DFT results

r2SCAN molecular dynamics gives one impact of a neutral 25 eV Ar atom on initially clean Si(100)-p(2×2) buckled-dimer surface with F at a coverage of 13.5 × 10¹⁴ cm⁻² (incident along the normal, on a line that passes 1.99 Å from F 0.9 Å above the top and 1.23 Å from F 0.2 Å below the top, slab at 0 K, depths below the host's highest atom, negative above it) (remark: one trajectory, not a mean) a potential energy gained by the system at time 32.7 fs of 4.46 eV, a potential energy gained by the system at time 40.5 fs of 6.20 eV, a potential energy gained by the system at time 89.6 fs of 15.95 eV, a potential energy gained by the system at time 161.6 fs of 14.25 eV, a potential energy gained by the system at time 215.6 fs of 12.71 eV and a potential energy gained by the system at time 269.6 fs of 12.76 eV.